DFT results

crystal, case, theory, isotropic ¹³C hyperfine coupling constant [MHz], b(¹³C) (where A∥ = a + 2b) [MHz], ∫(ρ↑ − ρ↓) dV over the atom's Voronoi cell [electrons]
4H-SiC, "Os replacing Si, 4H polytype, charge +1, spin 1/2, on the quasi-cubic site of Si, about Cs symmetry, nucleus: C with 4 Si at 1.87 to 1.89 Å, 4.38 Å from the atom with the most spin, mean of 2 alike", PBEsol on HSE06 geometries, 1.87, 1.06, 0.009
diamond (C), "Nb on a lattice site, charge -1, spin 1, about Td symmetry, nucleus: C with 4 C at 1.54 Å, 4.36 Å from the atom with the most spin, mean of 12 alike", PBEsol on HSE06 geometries, 2.45, 0.25, 0.003